Simulation summary

Ga4B3As7 in Cm, neutral As vacancy (site 6 of 7), 42-atom cell, from the pure elements | SevenNet-0 (machine-learned potential) | E_f 1.43 eV
Zr2TaSnSe8, neutral Sn-on-Se antisite (site 7 of 8) in a sheet, 36-atom cell, from the pure elements | r2SCAN+SOC (remark: doubtful: it includes the strain energy of another functional's geometry) | E_f 1.27 eV